Calculated properties

According to HSE06, the Sr-Pd-Tl compound SrPdTl (P6̄2m, #189) has a lowest q = 0 optical phonon frequency ν_opt (minus sign if imaginary) of 53.05 cm⁻¹. At the HSE06 level, HfTiN (P4/nmm) shows a lowest q = 0 optical phonon frequency ν_opt (minus sign if imaginary) of 133.3 cm⁻¹. At the rVV10 level, CBr₄N₂S₃ (Pna2₁, #33) (under 2 GPa) shows a lowest q = 0 optical phonon frequency ν_opt (minus sign if imaginary) of 36.73 cm⁻¹. At the PET-OMat-S (machine-learned potential) level, Mn₄W₂GeSi (P4/mmm, #123) shows a lowest q = 0 optical phonon frequency ν_opt (minus sign if imaginary) of 110.6 cm⁻¹. According to PBEsol, SrPt2PbGe (P4/nmm) has a lowest q = 0 optical phonon frequency ν_opt (minus sign if imaginary) of -44.13 cm⁻¹. According to PET-MAD-S 1.6 (machine-learned potential), the Ca-Sc-Au compound Ca₃ScAu₄ (P4/mmm, #123) has a lowest q = 0 optical phonon frequency ν_opt (minus sign if imaginary) of 31.79 cm⁻¹. According to MACE-MPA-0 (machine-learned potential), Zn₂HgS₂Se (P3m1, #156) has a lowest q = 0 optical phonon frequency ν_opt (minus sign if imaginary) of 32.75 cm⁻¹. According to rVV10, AgSbS16F6 (C2/c) has a lowest q = 0 optical phonon frequency ν_opt (minus sign if imaginary) of 23.49 cm⁻¹.